Calculated properties

## TiVO4 (space group Pnc2)
DFT (r2SCAN) results
average volume per atom: 9.9 Å^3/atom